MACE-MPA-0 (machine-learned potential) run on BaCoGa4 (No. 51), copper-on-cobalt substitution (Cu_{Co}), 1-in-4 replacement finished: substitution energy = 0.45 eV
PET-OMAD-S (machine-learned potential) run on HfRhAs (Pnma), (001) surface, 11.3 Å film finished: E_surf = 2.06 J/m²
DFT-r2SCAN run on Pd3Ni2 (C2/c), (110) surface, 8.2 Å film finished: work function φ = 4.73 eV
DFT-PBEsol run on SnHg3Se4 (1 0 0) surface (No. 121), 6.3 Å thin film finished: valence band maximum below the vacuum level = 5.51 eV
DFT-PBEsol run on ZrPt6Zn5 (No. 65) (remark: without LO-TO splitting) finished: highest phonon wavenumber at q = 0 (without LO–TO splitting) = 231 cm⁻¹
PBEsol+DMFT run on Cu2ZnGeTe4 (I-4), Cr substituting for Ge, 1 in 4 finished: largest local d moment surviving at long times in the paramagnet = 4.037 μB, maximum equal-time d-shell moment = 4.179 μB
DFT-r2SCAN run on Li2AlPt3Pd6 (No. 12) finished: compression modulus = 168 GPa
r2SCAN+D3(BJ) run on Mg2Mo3O8 (P63mc) (remark: doubtful: it includes the strain energy of another functional's geometry) finished: E_form = -2.39 eV per atom